DFT-r2SCAN predicts that neutral antisite S on the W sublattice (S(W)) (3-fold site) in monoclinic W2V2S5Te3 (Pm, no. 6) (24-atom cell, from the pure elements) (remark: doubtful: it includes the strain energy of another functional's geometry) has a defect formation enthalpy ΔH_f of 2.92 eV.